Calculated properties

Within HSE06, TiSiC2 in P63mc (+1.6% biaxial strain in the (11-20) plane) is found to have a computed smallest valence-to-conduction band gap at the same k-point of 2.009 eV.
Within GGA-PBE, AuRb in Pm-3m (remark: without LO-TO splitting) is found to have a highest optical phonon frequency at Γ of 60 1/cm.
Within MACE-MPA-0 (machine-learned potential), FePtMn2 in F-43m is found to have a ΔE_f of -0.1 eV per atom.
Within GGA-PBE, IrBC in P63mc (remark: doubtful) is found to have a mean atomic volume of 13 Å3/atom.